DFT results

Task: estimate the r²SCAN result for NaLaRuH6 in F-43m, #216.
Answer: theoretical band gap 2.63 eV

Task: estimate the r²SCAN result for RbAlTe2O8 in C2/m.
Answer: theoretical band gap 2.23 eV

Task: estimate the HSE06 result for calcite CaCO3 in R-3c.
Answer: theoretical band gap 7.13 eV

Q: What does HSE06 give for SrGd2Fe2O7 in P42/mnm, #136?
A: The theoretical band gap is 3.85 eV.

Q: What does HSE06 give for Na3AlAs2 in Ibam, #72?
A: The theoretical band gap is 1.64 eV.

Task: estimate the HSEsol result for NbS4 in P-1, #2.
Answer: theoretical band gap 1.48 eV

Task: estimate the DD-RSH-CAM result for orthorhombic beryllium silicon nitride in Pna21, #33.
Answer: theoretical band gap 7.51 eV

Task: estimate the HSE06 result for CuGaSi2P4 in I-42m, #121.
Answer: theoretical band gap 1.21 eV

Q: What does HSEsol give for ThCr2Si2-type BaZn2P2?
A: The theoretical band gap is 0.34 eV.

Task: estimate the HSE06 result for ordered SnSe0.5S0.5 in P21/m, #11.
Answer: theoretical band gap 0.94 eV

Task: estimate the HSE06 result for Na2Fe2OSe2 in I4/mmm, #139.
Answer: theoretical band gap 2.54 eV

Q: What does r²SCAN give for Ca3Y2Sb4 in P-3m1, #164?
A: The theoretical band gap is 0.63 eV.

Task: estimate the r²SCAN+rVV10 result for Ni3Te in I4/mmm, #139.
Answer: theoretical band gap 0.00 eV

Task: estimate the HSE06 result for VO in Pmmn.
Answer: theoretical band gap 3.32 eV

Task: estimate the HSE06 result for Cs2PtBrCl3 in Amm2, #38.
Answer: theoretical band gap 3.42 eV

Q: What does r²SCAN+rVV10 give for MnCuP in P42/mmc, #131?
A: The theoretical band gap is 0.44 eV.

Task: estimate the HSE06 result for cesium tetrathiotungstate (Cs2WS4) in Cmc21, #36.
Answer: theoretical band gap 2.99 eV

Task: estimate the HSE06 result for antifluorite disodium oxide.
Answer: theoretical band gap 3.47 eV

Task: estimate the r²SCAN result for Li3Ru6Zn2P6 in I4mm, #107.
Answer: theoretical band gap 0.00 eV

Q: What does r²SCAN give for Cu3Mg5O8 in Pccm, #49?
A: The theoretical band gap is 0.22 eV.

Task: estimate the TASK result for Ag4Al2Si3O10 in Pmm2, #25.
Answer: theoretical band gap 4.27 eV

Task: estimate the HSE06 result for TlSbF6 in R-3m.
Answer: theoretical band gap 6.22 eV

Q: What does r²SCAN give for Li8Co2O7 in P-31m (no spin)?
A: The theoretical band gap is 1.68 eV.

Task: estimate the r²SCAN result for ordered Ta1.25Nb1.75ReOs in Pmmm, #47.
Answer: theoretical band gap 0.00 eV

Task: estimate the vdW-DF-cx result for Ru4SbTe7 in R3, #146.
Answer: theoretical band gap 0.00 eV

Task: estimate the r²SCAN result for BaCo2Al6Si3 in P6/mmm, #191.
Answer: theoretical band gap 0.00 eV

Task: estimate the DD-r²SCANH with spin-orbit coupling result for NaScSe2 in Cmmm, #65.
Answer: theoretical band gap 2.14 eV

Q: What does HSE06 give for CsBi2O3I in R3m, #160?
A: The theoretical band gap is 3.59 eV.

Q: What does HSE06 give for chromium oxide hydroxide (CrO(OH)) in Pmn21, #31?
A: The theoretical band gap is 4.37 eV.
Experiment gives CrO(OH) (phase not stated) an optical gap of 3.0 eV (n-type inner layer of passive film on Cr, pH 8.5 buffer, photocurrent spectroscopy).

Task: estimate the GGA-PBE result for thallium(I) orthoborate (Tl3BO3) in P63/m, #176.
Answer: theoretical band gap 1.31 eV

Task: estimate the HSE06 result for Cs2NiSb2 in Imma.
Answer: theoretical band gap 1.29 eV

Q: What does GGA-PBE give for Ca2PtSn in Fm-3m, #225?
A: The theoretical band gap is 0.00 eV.